First-principles data

Crystal, Case, Theory, Remark, Infrared intensity per cell for polarization perpendicular to the surface [km/mol]
a-SiO2 (4.1 OH/nm²), "band of the antisymmetric Si-Cl stretch of Cl bonded to Si (the lower in wavenumber of 2 such; one mode per cell) at the reacting site after the step O-H* + SiCl4 → O-SiCl3* + HCl, lateral cell size 1.5 nm²", rev-vdW-DF2, "not checked against measurements; one small patch, and a learned potential made the glass; the product may have lower forms", 57